Calculated properties

We ran PBEsol+D3(BJ) on Ag4Au4Sn [Imm2] (remark: doubtful: it includes the strain energy of another functional's geometry) and found that its ΔEf is 0.0 eV/atom.
We ran AM05 on a C dopant on a Ge site (site 5 of 5) in monoclinic Sn3Ge5Si4 [Cm, monoclinic] (substituted fraction x = 1/15) and found that its theoretical energy gap between occupied and unoccupied states is 0.000 eV.